DFT results

Formula & Symmetry & System & Theory & Remark & Result \\
\hline
Cl$_3$Cu$_3$I$_3$Tm & C2/m & - & DFT (r2SCAN) & - & V/N 29.6 Å^3/atom \\
Co$_2$ReTi & Fm$\bar{3}$m & - & DFT (r2SCAN) & - & magnetic moment 1.10 μB/atom \\
Ru$_2$ScY(311) surface & Fm$\bar{3}$m & - & DFT (r2SCAN) & - & non-dissociative CH$_4$ adsorption energy with the r2SCAN functional -0.18 eV \\
AcAl$_2$LaO$_6$ & Fm$\bar{3}$m & - & DFT (r2SCAN) & - & mass density 7.65 g cm⁻³; energy above the convex hull of competing phases 7 meV/atom; E$_{coh}$ 6.77 eV per atom \\
CsIr$_4$LaSi$_4$(001) surface & P4/nmm & - & DFT (r2SCAN) & - & E$_{surf}$ 0.34 J/m^2 \\
ZnIn2GeN4 & I-4 & - & DFT (r2SCAN) & - & electronic contribution to the dielectric constant from r2SCAN 7.19 \\
Li3Ga3SiTe4Se4 & P2 & (100) surface & r²SCAN+rVV10 & - & E$_{surf}$ 0.62 J/m^2 \\
Ge$_2$Sb$_2$Y$_5$ & Cmce & - & r²SCAN+rVV10 & the magnetic order is undecided & magnetic moment 0.00 μB/atom \\
Tl2Zr8Te9 & R3m & - & r²SCAN+rVV10 & - & computed energy band gap 0.00 eV \\
AlBa$_3$BrTe$_4$ & I4/mcm & - & hybrid DFT (HSE06) & - & computed direct gap E$_g$^dir 2.68 eV; computed E$_{gap}$ with SO coupling 2.54 eV \\
Cu$_2$Rb$_2$Te$_4$Zr(010) surface & C222 & - & the study of adsorption in HSE06 (starting from r²SCAN+rVV10's structures) & at this coverage & DFT-HSE06 adsorption energy of atomic hydrogen 1.20 eV \\
HfNiO$_4$ & P2/c & - & hybrid DFT (HSE06) & - & computed direct gap E$_g$^dir 1.94 eV \\